LAK on r²SCAN geometries predicts that a Ga atom (bonded to 4 O at 1.84 to 1.86 Å) in reduced-density amorphous InGaZnO4 (ρ = 5.53 g cm⁻³) (quenched sample no. 6, free of defects) (remark: such values missed their lab check; a learned potential made the glass) has a ⁷¹Ga quadrupolar coupling constant C_Q of -17.3 MHz.
r2SCAN predicts that a Ga atom (bonded to 6 O; 3.73 Å from the defect) at an O vacancy holding one H (charge +1; as H on metal; the missing O was bonded to 1 In, 1 Ga and 2 Zn; nearest metals Zn at 1.9 Å, Zn at 1.9 Å, In at 2.3 Å, Ga at 2.9 Å and Ga at 3.6 Å) in amorphous InGaZnO_x (In/Ga/Zn molar ratio 1/1/2) (remark: such values missed their lab check; a learned potential made the glass) has a ⁷¹Ga quadrupolar coupling constant C_Q of 14.0 MHz and a quadrupolar asymmetry of 0.35.